According to HSE, the (110) Zr₃Co₂Ga₄ surface in C2/m (14.9 Å film) has a work function φ of 4.0 eV.
According to GGA-PBEsol, the (001) surface of AgInSn3 in C2/m (5.8 Å film) has a work function φ of 4.2 eV.
At the r²SCAN level, the (11-20) MgLaSc₂Pd₄ surface in R-3m (4.6 Å film) shows a work function φ of 3.1 eV.
At the r²SCAN level, the (110) Sr₂AgBi surface in Fm-3m (14.0 Å film) shows a work function φ of 2.9 eV.